Computed values

Compound & Space group & Case & Method & Remark & E_form [eV] \\
\hline
HfPt4Se10 & P-3m1 & neutral Pt vacancy (site 1 of 2), 45-atom cell, from the pure elements & r2SCAN+D3(BJ)-ATM & doubtful: it includes the strain energy of another functional's geometry & 3.56 \\
Ta2Nb5Rh & I4/mmm & neutral tantalum vacancy (V_Ta), 32-atom host supercell, chemical potentials taken from the elemental phases & HSE06 & doubtful: it includes the strain energy of another functional's geometry & 3.76 \\
HfNbRh6 & P4/mmm & neutral hafnium antisite on the rhodium site (Hf_Rh) (site 1 of 2), 32-atom host supercell, chemical potentials taken from the elemental phases & PBEsol & - & 0.44 \\
MgVRuCo & F-43m & neutral ruthenium vacancy (Vac_Ru), 32-atom host supercell, chemical potentials taken from the elemental phases & r2SCAN+rVV10 & - & 2.20 \\
Sc2In2GaN5 & Immm & neutral Ga-on-Sc antisite, 30-atom cell, from the pure elements & SevenNet-0 (machine-learned potential) & - & 3.96 \\
CaLaCo4 & F-43m & neutral Ca-on-Co antisite, 24-atom cell, from the pure elements & PBEsol & - & 2.22 \\
ZrI2 & - & neutral iodine vacancy (V_I) (site 1 of 2) in a sheet, I-rich limit, 36-atom supercell & r2SCAN & doubtful: it includes the strain energy of another functional's geometry & 3.13 \\
Y2Pd6P3 & P31m & neutral interstitial phosphorus (P_i), 33-atom host supercell, chemical potentials taken from the elemental phases & SCAN & doubtful: it includes the strain energy of another functional's geometry & -0.20 \\
HfSn3S3Se5 & P3m1 & neutral tin antisite on the selenium site (Sn_Se) (site 3 of 5), 36-atom host supercell, chemical potentials taken from the elemental phases & PET-OMAD-S (machine-learned potential) & doubtful: it includes the strain energy of another functional's geometry & 0.33 \\
Ge2BiSb3Te8 & Cm & neutral tellurium vacancy (V_Te) (site 4 of 8), 42-atom host supercell, chemical potentials taken from the elemental phases & r2SCAN-L & doubtful: it includes the strain energy of another functional's geometry & 1.41 \\
InGa5N5Sb & P3m1 & neutral gallium vacancy (V_Ga) (site 5 of 5), 36-atom host supercell, chemical potentials taken from the elemental phases & PET-OMAD-S (machine-learned potential) & - & 5.65 \\
YRhPt & Imma & neutral Rh-on-Pt antisite, 36-atom cell, from the pure elements & BEEF-vdW & doubtful: it includes the strain energy of another functional's geometry & 0.39 \\